First-principles data

Ta2PtAl3 (space group P63/mmc); rev-vdW-DF2; formation energy from the elements -0.6 eV per atom
Au2TaTi3 (space group Amm2, no. 38); DFT-HSE06; formation energy from the elements -0.2 eV per atom
NaNCO (space group Cmcm); PBEsol+D3(BJ) (remark: doubtful: it includes the strain energy of another functional's geometry); formation energy from the elements -0.2 eV per atom
LaSeSnY (space group R3m, no. 160); DFT-r2SCAN; formation energy from the elements -1.5 eV per atom
TaNbW2BC (space group P1); vdW-DF-cx (remark: doubtful: it includes the strain energy of another functional's geometry); formation energy from the elements -0.3 eV per atom
CsF3 (space group R-3m, no. 166); DFT-HSE06; formation energy from the elements -1.4 eV per atom
MgSeTe3Zn3 (space group Amm2, no. 38); DFT-r2SCAN; formation energy from the elements -0.7 eV per atom
CdPb2Se4Sn (space group R3m, no. 160); MACE-MPA-0 (machine-learned potential); formation energy from the elements -0.5 eV per atom